Computed values

Q: What does ωB97M-V//ωB97X-D3(BJ) give for the gas-phase ion-pair formation e⁻ + SeCl(NEtMe) → Se(NEtMe)⁺ + Cl⁻ + e⁻ (remark: not checked against measurements)?
A: The 0 K thermochemical limit for the reaction is 6.59 eV.

Task: estimate the ωB97M-V//ωB97X-D3(BJ) result for the gas-phase ion-pair formation e⁻ + OsMe2 → OsMe⁺ + CH3⁻ + e⁻ (remark: not checked against measurements).
Answer: 0 K thermochemical limit for the reaction 10.48 eV

Q: What does CCSD(T)//ωB97X-D3(BJ) give for the CrOF⁺ + F + 2e⁻ channel in electron ionization of gaseous CrOF$_2$ (remark: not checked against measurements; some of this molecule's thresholds have a large triples correction; spin-contaminated)?
A: The 0 K thermochemical limit for the reaction is 14.39 eV.

Q: What does B2GP-PLYP-D3(BJ)//ωB97X-D3(BJ) give for the gas-phase dissociative ionization e⁻ + OEt → HCHO + CH3⁺ + 2 e⁻ (parent molecule: ethoxyl radical) (remark: not checked against measurements; a structure keeps a stray imaginary mode)?
A: The 0 K thermochemical limit for the reaction is 10.24 eV.

Task: estimate the CCSD(T)//ωB97X-D3(BJ) result for the gas-phase dissociative electron attachment e⁻ + PHEt → PEt + H⁻ (remark: not checked against measurements).
Answer: 0 K thermochemical limit for the reaction 2.47 eV

Q: What does CCSD(T)//ωB97X-D3(BJ) give for the gas-phase dissociative ionization e⁻ + GaMe3(C2H4) → GaMe3⁺ + C2H4 + 2 e⁻ (remark: not checked against measurements)?
A: The 0 K thermochemical limit for the reaction is 8.88 eV.

Q: What does PBE0-D3(BJ)//ωB97X-D3(BJ) give for dissociative electron ionisation of an isolated SiF$_2$(SH) molecule into SiF$_2$⁺, neutral SH and 2 outgoing electrons (remark: not checked against measurements)?
A: The 0 K thermochemical limit for the reaction is 12.57 eV.

Task: estimate the ωB97M-V//ωB97X-D3(BJ) result for the appearance of Cl⁺ from gaseous NbCl$_2$ under electron impact (co-products: NbCl + 2 e⁻) (remark: not checked against measurements).
Answer: 0 K thermochemical limit for the reaction 17.99 eV

Task: estimate the ωB97M-V//ωB97X-D3(BJ) result for the gas-phase dissociative ionization e⁻ + HfCpH2 → HfCpH⁺ + H + 2 e⁻ (remark: not checked against measurements).
Answer: 0 K thermochemical limit for the reaction 9.34 eV

Task: estimate the r2SCAN-D4//ωB97X-D3(BJ) result for the gas-phase dissociative ionization e⁻ + Rh(OMe) → Rh + OCH3⁺ (rearranged) + 2 e⁻ (remark: not checked against measurements; a ground state's spin is unsure; an atom's spin-orbit lowering may be too small).
Answer: 0 K thermochemical limit for the reaction 9.96 eV

Task: estimate the CCSD(T)//ωB97X-D3(BJ) result for the gas-phase dissociative electron attachment e⁻ + TeH(SiH3) → Te(SiH3) + H⁻ (remark: not checked against measurements).
Answer: 0 K thermochemical limit for the reaction 1.99 eV

Q: What does ωB97M-V//ωB97X-D3(BJ) give for the COF$_2$⁺ + F + 2e⁻ channel in electron ionization of gaseous CF$_3$O (parent molecule: trifluoromethoxy radical) (remark: not checked against measurements)?
A: The 0 K thermochemical limit for the reaction is 13.90 eV.

Task: estimate the B2GP-PLYP-D3(BJ)//ωB97X-D3(BJ) result for ZrHF⁻ formation by electron attachment to gas-phase ZrH$_2$F with loss of a neutral hydrogen atom (remark: not checked against measurements; spin-contaminated).
Answer: 0 K thermochemical limit for the reaction 2.37 eV

Q: What does PBE0-D3(BJ)//ωB97X-D3(BJ) give for the gas-phase dissociative electron attachment e⁻ + Hf(OMe)4 → Hf(OMe)3 + OCH3⁻ (remark: not checked against measurements)?
A: The 0 K thermochemical limit for the reaction is 3.50 eV.

Q: What does CCSD(T)//ωB97X-D3(BJ) give for CBrI⁻ formation by electron attachment to gas-phase CFBrI with loss of a neutral fluorine atom (remark: not checked against measurements)?
A: The 0 K thermochemical limit for the reaction is 2.09 eV.

Q: What does CCSD(T)//ωB97X-D3(BJ) give for the gas-phase dissociative ionization e⁻ + PtI → Pt + I⁺ + 2 e⁻ (remark: not checked against measurements; includes a large, rough spin-orbit shift; a ground state's spin is unsure)?
A: The 0 K thermochemical limit for the reaction is 12.75 eV.

Task: estimate the B2GP-PLYP-D3(BJ)//ωB97X-D3(BJ) result for the gas-phase dissociative electron attachment e⁻ + ZnEtPh → ZnEt + Ph⁻ (remark: not checked against measurements).
Answer: 0 K thermochemical limit for the reaction 2.45 eV

Q: What does ωB97M-V//ωB97X-D3(BJ) give for the gas-phase dissociative electron attachment e⁻ + Si(O)HBr → Si(O)H⁻ + Br (remark: not checked against measurements)?
A: The 0 K thermochemical limit for the reaction is 1.66 eV.

Q: What does CCSD(T)//ωB97X-D3(BJ) give for the electron-attachment-induced cleavage of vapor-phase GeHF into neutral GeF and the atomic hydrogen anion (remark: not checked against measurements)?
A: The 0 K thermochemical limit for the reaction is 2.12 eV.

Task: estimate the r2SCAN-D4//ωB97X-D3(BJ) result for dissociative electron attachment to gas-phase Pt(PF$_3$)$_3$ producing Pt(PF$_3$)$_2$⁻ and PF$_3$ (remark: not checked against measurements).
Answer: 0 K thermochemical limit for the reaction 0.25 eV

Task: estimate the PBE0-D3(BJ)//ωB97X-D3(BJ) result for the gas-phase dissociative ionization e⁻ + Ti(NEtMe) → Ti⁺ + NEtMe + 2 e⁻ (remark: not checked against measurements; a ground state's spin is unsure).
Answer: 0 K thermochemical limit for the reaction 9.49 eV

Q: What does ωB97M-V//ωB97X-D3(BJ) give for the gas-phase dissociative electron attachment e⁻ + c-C4HF7 → c-C4F7 + H⁻ (parent molecule: heptafluorocyclobutane) (remark: not checked against measurements)?
A: The 0 K thermochemical limit for the reaction is 3.43 eV.

Q: What does B2GP-PLYP-D3(BJ)//ωB97X-D3(BJ) give for the gas-phase dissociative ionization e⁻ + SiMe2(OiPr) → SiMe2 + OiPr⁺ (rearranged) + 2 e⁻ (remark: not checked against measurements)?
A: The 0 K thermochemical limit for the reaction is 9.51 eV.

Task: estimate the PBE0-D3(BJ)//ωB97X-D3(BJ) result for the gas-phase ion-pair formation e⁻ + AlH3(C2H4) → AlH2(C2H4)⁺ + H⁻ + e⁻ (remark: not checked against measurements).
Answer: 0 K thermochemical limit for the reaction 8.96 eV

Task: estimate the ωB97M-V//ωB97X-D3(BJ) result for the TaFCl⁺ + Cl + 2e⁻ channel in electron ionization of gaseous TaFCl$_2$ (remark: not checked against measurements; a ground state's spin is unsure; spin-contaminated).
Answer: 0 K thermochemical limit for the reaction 12.88 eV

Q: What does B2GP-PLYP-D3(BJ)//ωB97X-D3(BJ) give for the gas-phase dissociative ionization e⁻ + ZrCl3(NH2) → ZrCl2(NH2) + Cl⁺ + 2 e⁻ (remark: not checked against measurements)?
A: The 0 K thermochemical limit for the reaction is 17.89 eV.

Q: What does CCSD(T)//ωB97X-D3(BJ) give for TiCl$_2$I⁻ formation by electron attachment to gas-phase TiCl$_3$I with loss of a neutral chlorine atom (remark: not checked against measurements; a large triples correction)?
A: The 0 K thermochemical limit for the reaction is 1.83 eV.

Q: What does B2GP-PLYP-D3(BJ)//ωB97X-D3(BJ) give for the gas-phase dissociative ionization e⁻ + Si(NMe2)2(OiPr) → Si(NMe2)(OiPr)⁺ + NMe2 + 2 e⁻ (remark: not checked against measurements)?
A: The 0 K thermochemical limit for the reaction is 9.65 eV.

Task: estimate the r2SCAN-D4//ωB97X-D3(BJ) result for the gas-phase dissociative electron attachment e⁻ + InMe(NH2) → InMe + NH2⁻ (remark: not checked against measurements).
Answer: 0 K thermochemical limit for the reaction 1.14 eV

Task: estimate the CCSD(T)//ωB97X-D3(BJ) result for the gas-phase dissociative ionization e⁻ + Si(NH2)(NMe2) → Si(NH2) + NMe2⁺ + 2 e⁻ (remark: not checked against measurements; a ground state's spin is unsure; the ion is taken intact, though it has a lower isomer).
Answer: 0 K thermochemical limit for the reaction 12.73 eV

Q: What does B2GP-PLYP-D3(BJ)//ωB97X-D3(BJ) give for the electron-attachment-induced cleavage of vapor-phase MoOF into neutral MoF and the atomic oxygen anion (remark: not checked against measurements)?
A: The 0 K thermochemical limit for the reaction is 5.29 eV.

Q: What does CCSD(T)//ωB97X-D3(BJ) give for dissociative electron ionisation of an isolated Si$_5$H$_{12}$ molecule into Si(SiH$_3$)$_3$⁺, neutral SiH$_3$ and 2 outgoing electrons (remark: not checked against measurements)?
A: The 0 K thermochemical limit for the reaction is 10.38 eV.